[r²SCAN+rVV10] polar orthorhombic (Pca21) Hf0.5Zr0.5O2 with Sr on 6.25% of the cation sites and compensating vacancies on 3.12% of the O sites, (111) film at -2% biaxial strain, one quasi-random Hf15Zr15Sr2O62 cell, uniform polarization reversal with oxygen crossing the cation planes, through Pbcm (remark: this method missed its lab check; real films switch at far lower fields): intrinsic coercive field from the maximum slope of the switching path, forward = 15.3 MV/cm, intrinsic Ec from the steepest slope of the path (backward) = 17.8 MV/cm
[r²SCAN ΔSCF on r²SCAN+rVV10 geometries] hydroxylated wurtzite ZnO(0001) (5.6 bridging OH/nm²), surface Zn atom (bonded to 3 O, and to S of the adsorbate; 1.2 Å below the adsorbate-free surface's top heavy atom) beside the adsorbed product of the step OH* + H2S → SH* + H2O, coverage 0.92 per nm² (remark: its lab check passed, but had no case like this; the slab has an unscreened polarization field; the slab's own field lowers the top's lines by roughly 0.2 eV against the substrate's; its calibration, in a metal, may not carry over; the product may have lower forms): Zn 2p3/2 binding energy (referenced to the vacuum level of the adsorbate-free surface, calibrated to one measured line) = 1023.92 eV
[HSE06 on r²SCAN geometries] a-InGaZnO (In:Ga:Zn = 5:1:3), In atom (bonded to 5 O; to 6 O without the defect; 3.12 Å from the defect) at interstitial H (charge -1; as a hydroxyl; nearest metals In at 2.5 Å, In at 2.6 Å, In at 2.6 Å, Ga at 2.7 Å and Zn at 3.0 Å) (remark: such values missed their lab check, which had only other elements; a learned potential made the glass; it may ionize in a larger cell; metals trap two of the electrons, and in HSE06 such forms are almost never as stable as charge +1; the sign means little, as η is near 1): ¹¹⁵In quadrupolar coupling constant C_Q = -208 MHz
[r2SCAN] Mo [Im-3m], Al-S pair (Al on Mo's site and S on Mo's site), 108-site supercell, 5.11 Å apart, on lattice sites 5.23 Å apart, sharing no host neighbours (remark: this method missed its lab check on indium's pairs in Cu and Ag; may not be converged with the k-mesh): E_bind (> 0 attractive, < 0 repulsive) = 0.032 eV
[RPBE//rev-vdW-DF2] Si₃H₈* → SiH₃SiHSiH₃* + H* on NiSi(111) (Ni/Si-terminated) with 1.3 nm⁻² of preadsorbed N,N'-diisopropylacetamidinate, 1.54 nm² cell, iPr-amd: N,N'-diisopropylacetamidinate (remark: a lower path, on which other bonds change too, may exist): apparent activation energy relative to the gas-phase reactant = 1.41 eV
[PBEsol ΔSCF on r²SCAN+rVV10 geometries] amorphous InGaZnO₄ surface at a coverage of 6.9 OH per nm², surface O atom (bonded to H, and to Zr of the adsorbate; accepting an H bond from O, donating an H bond to O; 1.5 Å below the adsorbate-free surface's top heavy atom) beside the adsorbed product of the step O-H* + O-Zr(NMe2)3* → (O)2Zr(NMe2)2* + HNMe2 (earlier: Zr(NMe2)4 binds at O-H and loses NMe2 as HNMe2), coverage 0.86 per nm² (remark: its lab check passed, but had no case like this; one small patch, and a learned potential made the glass; the surface is metastable, as it has a lower form; the product may have lower forms): O 1s binding energy (referenced to the vacuum level of the adsorbate-free surface, calibrated to one measured line) = 535.12 eV, O 1s chemical shift referenced to the substrate's own O 1s line = 0.47 eV
[PBEsol + Landauer transport] Zn at the Σ3(112)[1-10] symmetric tilt GB in fcc Rh, substituting for Rh, 2.83 solute atoms per nm² (remark: the same calculation in r2SCAN missed its lab check on pure metals' clean boundaries; may not be converged): solute contribution to the specific grain boundary resistance = 0.109 fΩ m², specific resistance = 0.494 fΩ m², average probability of electron reflection = 53.2 %, areal Landauer conductance = 1.077 ×10¹⁵ S/m²
[RPBE//rev-vdW-DF2] SiH₃CH₃(ads) → SiH₂CH₃(ads) + H(ads) on NiSi₂(111) (Si termination, Cl precoverage 9.5 nm⁻²), 1.15 nm² cell (remark: the surface itself rearranges; the layer rearranges into a higher form than its reference, and a lower one may exist; it binds differently on the clean surface): transition-state destabilisation relative to the clean surface, both energies referenced to the gas (positive = less stable) = 1.75 eV
[DD-RSH-CAM] antimonselite (antimony triselenide), Hf replacing Sb, on the 4c site with 5 Se neighbours at a mean 2.84 Å: d_min(Hf–Se), q = +1 = 2.66 Å, Δr(Hf) from the lattice site, q = +1 = 0.24 Å, d_min(Hf–Se), q = -1 = 2.74 Å, Δr(Hf) from the lattice site, q = -1 = 0.42 Å
[HSE06] Ta on W's site in free-standing monolayer WSe2 (2H) under 4% biaxial tension (remark: a lower bound, as the guest's own compounds aren't counted; not checked against measurements): E_f (q = 0, W-rich, μ_Ta = μ(bcc Ta)) = -1.07 eV, E_f (q = 0, Se-rich, μ_Ta = μ(bcc Ta)) = -2.87 eV
[r2SCAN] gallium(III) nitride, S replacing N paired with Fe replacing Ga, in its lowest form at each charge (remark: not checked against measurements): lowest principal elastic dipole moment at charge +1 and EF = Ev (positive sign: defect expands the lattice) = 12.8 eV, intermediate principal component of the defect elastic dipole in charge state +1, Fermi energy at the valence-band maximum, positive for a defect that expands the host = 18.1 eV, largest principal elastic dipole component, q = +1, Fermi level referenced to and set at the VBM (positive sign for lattice dilation) = 18.1 eV
[HSE06] monoclinic zirconium dioxide [P2₁/c], Ta replacing Zr paired with Ca replacing Zr, in its lowest form at each charge (remark: not checked against measurements): change in defect formation energy at -1.5% volumetric strain under hydrostatic deformation, charge state -1, Fermi level at the VBM = 73 meV, change in defect formation energy at +1.5% volumetric strain under hydrostatic deformation, charge state -1, Fermi level at the VBM = -67 meV, formation enthalpy change of the defect in charge state -1 with -2% equibiaxial strain in the (001) plane, Fermi energy at the valence-band edge = 201 meV, formation enthalpy change of the defect in charge state -1 with +2% equibiaxial strain in the (001) plane, Fermi energy at the valence-band edge = -177 meV, formation energy relative to the unstrained crystal at -1% strain under [100] uniaxial stress, charge -1, Fermi energy at the valence band edge = 55 meV, formation energy relative to the unstrained crystal at +1% strain under [100] uniaxial stress, charge -1, Fermi energy at the valence band edge = -57 meV
[HSE06] wurtzite AlN [P63mc], Be on Al's site next to a vacancy of N, charge +1, spin 1/2, about Cs symmetry, nucleus: N with 4 Al at 1.83 to 1.93 Å, 3.13 Å from the atom with the most spin, mean of 2 alike: ¹⁴N Fermi contact hyperfine constant = 5.08 MHz, axial part b of the ¹⁴N hyperfine interaction (A∥ = a_iso + 2b) = 1.37 MHz, ¹⁴N NQCC = 0.40 MHz, quadrupolar asymmetry parameter ηQ = 0.54, Voronoi atomic spin population ρ = 0.026 electrons, PAW-sphere s spin population of the atom = 0.002 electrons
[r²SCAN on r²SCAN+rVV10 geometries] Ru(0001), with a quarter layer of O in hcp hollows (2×2), C atom (bonded to H and 2 C) of intact adsorbed Pt(MeCp)Me3, coverage 0.99 per nm² (remark: partly dissociated, with a bond stretched by over 18%): Q_Bader of C (ground state) = 0.04 e, increase in the adsorbate's Bader electron population with the core hole (an overestimate of the charge transfer) = 0.84
[optB88-vdW//rev-vdW-DF2] SiCl₃I/CoSi₂(110) with mixed Co/Si termination (remark: the same calculation in rev-vdW-DF2 missed its lab check): E_ads (negative if bound) = -0.79 eV, ΔE_form (ref. HCl(g), SiH₄(g), HI(g), H₂(g)) = -3.88 eV
[HSE06] monoclinic hafnia, Nb replacing Hf paired with F replacing O, charge +1, spin 1/2, on the O site with 3 Hf at a mean 2.08 Å, about C1 symmetry, nucleus: Hf with 7 O at 2.04 to 2.25 Å, 3.56 Å from the atom with the most spin (remark: hardly checked against measurements for such a metal; the isotropic part lacks core polarization): principal component of A(¹⁷⁷Hf) with the smallest absolute value = 7.60 MHz, principal component of A(¹⁷⁷Hf) with the second-largest magnitude = 8.23 MHz, principal component of A(¹⁷⁷Hf) with the largest absolute value = 9.23 MHz
[HSE06 (partly with r²SCAN force constants) + T-matrix and Boltzmann transport] 4H-silicon carbide [P6₃mc], Ir replacing C, 4H polytype, quasi-cubic (k) C site, charge -1, Ir relaxed off the site, no free-carrier scattering, 1e20 defects/cm³ (remark: the same calculation in r2SCAN missed its lab check on dopants that give free carriers; the defect's scattering is probably a little low; from a small supercell, whose images affect the defect strongly): mean defect scattering rate of 2 THz phonons = 6.5 ns⁻¹, mean defect scattering rate of 3 THz phonons = 180 ns⁻¹, mean defect scattering rate of 4 THz phonons = 640 ns⁻¹, mean defect scattering rate of 6 THz phonons = 98 ns⁻¹, mean defect scattering rate of 8 THz phonons = 120 ns⁻¹, mean defect scattering rate of 12 THz phonons = 140 ns⁻¹
[HSE06 on r²SCAN geometries] amorphous In-Ga-Zn oxide (In:Ga:Zn = 3:1:2), In atom (bonded to 6 O; 3.51 Å from the defect) at an O vacancy holding one H (charge -1; as H on metal; the missing O was bonded to 1 In and 3 Zn; nearest metals Zn at 1.7 Å, Zn at 1.9 Å, In at 2.0 Å, Zn at 2.1 Å and Zn at 3.3 Å) (remark: such values missed their lab check, which had only other elements; a learned potential made the glass; it may ionize in a larger cell; metals trap two of the electrons, and in HSE06 such forms are almost never as stable as charge +1): ¹¹⁵In quadrupolar coupling constant C_Q = -358 MHz
[rev-vdW-DF2] reaction Si2H6* → 2 SiH3* on Si-terminated PtSi(011) (axes b < a < c) precovered with 15.8 Si per nm², 1.58 nm² cell (remark: this method missed its lab check on clean surfaces' barriers; the search may have missed a lower arrangement of the layer): reaction barrier measured from the adsorbed reactant = 1.03 eV, apparent activation energy relative to the gas-phase reactant = 0.61 eV, transition-state destabilisation relative to the clean surface, both energies referenced to the gas (positive = less stable) = 0.41 eV
[one-shot HSE06 on r²SCAN+rVV10 orbitals and geometries] Pca2_1 HfO₂ (010) slab in vacuum (6 cation layers), polar axis c, 2×1 cell, bare, doped with 1 Al for Hf and 1 interstitial H per 53 Å² cell, dopants in the second cation layer at the face with the higher vacuum level before doping (remark: not checked against measurements; the k-mesh can miss a band edge): vacuum level minus VBM at the face whose vacuum level was higher before doping = 8.54 eV, ionisation potential at the surface with the lower vacuum level before doping = 8.86 eV, electron affinity at the face with the higher vacuum level before doping = 3.23 eV, electron affinity of the surface that had the lower vacuum level before doping = 3.55 eV, theoretical bandgap energy (counting any surface states) = 5.3 eV
[PBE0-D3(BJ)//ωB97X-D3(BJ)] initial complex of CoCl₂ with SiH₂Cl₂ on the gas-phase ligand-exchange pathway to CoHCl + SiHCl₃, quartet (remark: not checked against measurements): enthalpy at 298 K with respect to the infinitely separated reactants = -40.7 kJ mol⁻¹
[LAK on r²SCAN geometries] amorphous indium zinc oxide with an atomic In:Zn ratio of 1:3, O atom (bonded to 3 In and 1 Zn; 3.85 Å from the defect) at interstitial H (charge -1; as a hydroxyl; nearest metals Zn at 2.5 Å, In at 2.5 Å, Zn at 2.6 Å, In at 2.7 Å and Zn at 2.7 Å) (remark: such values missed their lab check; a learned potential made the glass; it may ionize in a larger cell; metals trap two of the electrons, and in HSE06 such forms are almost never as stable as charge +1): ¹⁷O quadrupolar coupling constant C_Q = -1.61 MHz
[r²SCAN molecular dynamics] monolayer MoS₂ decorated with F at 2.9 per nm², recoil ejection of F from the surface, kick along the outward normal to the F atom, which has 1 F-Mo bond to the surface and is outermost, 1.40 nm² cell at 0 K (remark: not checked against measurements; from the kinematics of one elastic head-on hit from behind, so not a sputtering threshold): lowest helium ion kinetic energy that can impart the threshold recoil = 9.39 eV, lowest neon ion kinetic energy that can impart the threshold recoil = 5.40 eV, lowest argon ion kinetic energy that can impart the threshold recoil = 6.18 eV, lowest krypton ion kinetic energy that can impart the threshold recoil = 8.96 eV, lowest xenon ion kinetic energy that can impart the threshold recoil = 12.2 eV, minimum electron kinetic energy needed to reach the recoil threshold = 44.8 keV
[r²SCAN with HSE06 band edges] YAG (yttrium aluminum garnet), Se replacing O (remark: a charge may not be stable; such peaks were too low in GaN): luminescence peak if a centre of charge +1 captures an electron radiatively = 2.83 eV